DFT results

1. PtPdSi (F-43m): TPSS (remark: doubtful) electronic DOS in a window of about ±0.4 eV centered on the Fermi energy 0.378 states/eV per atom
2. LaYSc2O6 (Cm): PBEsol calculated direct band gap 3.398 eV
3. ZnGa2S4 (I-42m), (101) surface, 18.6 Å film: PBEsol conduction band minimum below the vacuum level 4.50 eV
4. BaCaMoWO8 (I-4): PET-OMat-S (machine-learned potential) compression modulus 61 GPa
5. Sr3Zn6As2PSb3 (P31m): PET-OMAD-S (machine-learned potential) isotropic shear modulus μ (Hill approximation) 20.93 GPa, aggregate Young's modulus Y (VRH) 55.50 GPa, maximum phonon frequency at Γ (simulation cell) 245.3 cm⁻¹, ΔH_mix relative to SrZn2AsSb (P3m1) and SrZn2PSb (P3m1) -0.486 meV/atom, isotropic Poisson ratio (VRH) 0.326, longitudinal sound velocity v_l (polycrystalline) 3.799 km s⁻¹
6. ordered Ga0.6Al0.4P (R3m), (11-20) surface, 7.8 Å film: HSE06 ionization energy 6.00 eV
7. ordered W0.5Mo0.5Te2 (P2_1/m), point defect V(Mo) (q = 0), 24-atom cell, from the pure elements: PET-OMat-S (machine-learned potential) (remark: doubtful: it includes the strain energy of another functional's geometry) energy of formation 2.03 eV
8. ordered Hf0.5Zr0.5As2 (Pmn2_1), (100) surface, 7.3 Å film: PBE (remark: doubtful) electronic DOS in a window of about ±0.2 eV centered on the Fermi energy 0.246 states/eV per atom
9. ordered Zr0.5Ti0.5N (P3m1), point defect N(i) (q = 0), 36-atom cell, from the pure elements: rSCAN (remark: doubtful: it includes the strain energy of another functional's geometry) energy of formation 2.94 eV
10. ordered AlP0.8As0.2 (I-4), (100) surface, 17.4 Å film: HSE06@PBE calculated E_g 1.15 eV
11. CsGaS2-mC16 (C2/c), (001) surface, 5.5 Å film: PBE surface energy γ 0.33 J m⁻²
12. HgInAlO4 (R3m), (11-20) surface, 6.7 Å film: PBE surface energy γ 0.53 J m⁻²